## ZnCr2O4 [Fd-3m], no spin
PBE+U results
remark: doubtful: it includes the strain energy of another functional's geometry
energy relative to the FM-initialized state: 3572 meV per Cr atom